First-principles data

MgInAlO$_{4}$ in R3m by DFT (PBEsol) -> polarization-averaged long-wavelength refractive index 1.908, Δn (n$_{e}$ − n$_{o}$) -0.090
half-Heusler ZrCoAs by DFT (PBEsol) -> polarization-averaged long-wavelength refractive index 4.244, Δn (n$_{e}$ − n$_{o}$) 0.000
ordered Sc$_{0.5}$In$_{0.5}$N in R$\bar{3}$m by DFT (PBEsol) -> polarization-averaged long-wavelength refractive index 3.146
half-Heusler NbFeBi in F$\bar{4}$3m by DFT (PBEsol) -> polarization-averaged long-wavelength refractive index 5.119, Δn (n$_{e}$ − n$_{o}$) 0.000
AlPSe$_{4}$ in I$\bar{4}$ by DFT (PBEsol) -> polarization-averaged long-wavelength refractive index 2.703
CaMg2As2 in P-3m1, at 3 GPa by DFT (PBEsol) -> polarization-averaged long-wavelength refractive index 3.023
MgZn3Se4 in I-42m by DFT (PBEsol) -> polarization-averaged long-wavelength refractive index 2.568
Al$_{2}$InN$_{3}$ in P$\bar{3}$m1 by DFT (PBEsol) -> polarization-averaged long-wavelength refractive index 2.566
ScInYN$_{3}$ in P3m1 by DFT (PBEsol) -> polarization-averaged long-wavelength refractive index 3.066
K$_{2}$PdC$_{2}$ in P$\bar{3}$m1 by DFT (PBEsol) -> polarization-averaged long-wavelength refractive index 2.381
carbon in Fd$\bar{3}$m, (001) plane strained biaxially by +1% by DFT (PBEsol) -> polarization-averaged long-wavelength refractive index 2.429, Δn (n$_{e}$ − n$_{o}$) -0.029 [observed: unstrained C (diamond, Fd-3m): refractive index 2.42 (average index); unstrained C (graphite, P63/mmc): size of the birefringence 0.5 (single crystal)]
BeZnS$_{2}$ in P3m1 by DFT (PBEsol) -> polarization-averaged long-wavelength refractive index 2.386, Δn (n$_{e}$ − n$_{o}$) 0.064
MgAl$_{2}$GeN$_{4}$ in I$\bar{4}$ by DFT (PBEsol) -> polarization-averaged long-wavelength refractive index 2.215, Δn (n$_{e}$ − n$_{o}$) -0.013
HfSiC2 in P3m1 by DFT (PBEsol) -> polarization-averaged long-wavelength refractive index 3.461
HfSnS$_{4}$ in I$\bar{4}$ by DFT (PBEsol) -> polarization-averaged long-wavelength refractive index 2.411